Calculated properties

| formula | symmetry | case | method | remark | result |
|---|---|---|---|---|---|
| InGa$_3$Te$_2$S$_2$ | P3m1 | - | rVV10 | - | bulk modulus 29 GPa |
| BaAgAu$_2$Ga | I-4m2 | - | r2SCAN+D3(BJ)-ATM+SOC | - | volume 23.4 Å³ per atom |
| SrAl | Cmcm | - | r2SCAN+D3(BJ) | - | density of states within about 0.2 eV of the Fermi level 0.823 states/eV per atom; mean Fermi velocity 3.456 10⁵ m/s |
| Hf$_2$N$_2$Se | P-3m1 | - | r2SCAN | - | energy of formation -1.88 eV per atom |
| TlNbO4 | P2/c | - | WC | doubtful | hole mass (harmonic mean over directions) 1.340 m_e |
| InGaSSe | Cm | - | rev-vdW-DF2 | - | hole mass (harmonic mean over directions) 0.358 m_e; shear modulus (Hill average) 19.48 GPa; Young's modulus (Hill average) 48.16 GPa; Poisson's ratio (Hill average) 0.236 |
| Hf3SiO8 | Immm | - | LAK | - | theoretical band gap 3.50 eV |
| Ba$_2$MnZn$_2$As$_2$O$_2$ | I4/mmm | -1% biaxial strain in the (001) plane | HSE06 | - | volume 19.4 Å³ per atom |
| Ti$_2$SiGe | Pm | - | MS-PBEl | doubtful: it includes the strain energy of another functional's geometry | energy of mixing from TiSi and TiGe in the Cmcm structure 14.43 meV/atom |
| Ni$_2$AuSn$_2$ | P3m1 | at 3 GPa | PBEsol | - | volume 16.3 Å³ per atom |
| Cs$_2$HgGeSe$_4$ | I-4 | - | r2SCAN | - | mean electronic relative permittivity 5.696; long-wavelength refractive index (mean over directions) 2.386 |
| BaMg$_2$O$_3$ | Immm | +1.6% biaxial strain in the (100) plane | r2SCAN | - | theoretical smallest direct gap 3.899 eV |
| MoWSe$_3$Te | P3m1 | - | r2SCAN+rVV10 | - | energy of formation -0.55 eV per atom |
| GeAsSe | Pnna | +0.75% uniaxial strain along [010] | rVV10 | without LO-TO splitting | top optical phonon 294 cm⁻¹ |
| Ti2Ru3Al | P4/mmm | +3.6% biaxial strain in the (001) plane | HSE06 | without LO-TO splitting | top optical phonon 380 cm⁻¹ |
| Cd$_2$Pb$_2$SSe$_2$Te | Amm2 | - | PBEsol | without LO-TO splitting | top optical phonon 240 cm⁻¹ |